Calculated properties

At the r2SCAN level, Cl substitution for Al at the (112)[1-10] symmetric tilt GB in CuAl2 (θ phase) (X_Al substitutional at the GB, distance to GB plane 0.4 Å, one X atom per 0.83 nm²) (remark: not checked against measurements; the solute relaxes over 1 Å off that site) shows an impurity segregation energy with respect to a substitutional lattice site in bulk CuAl2 (negative if bound) of -0.68 eV.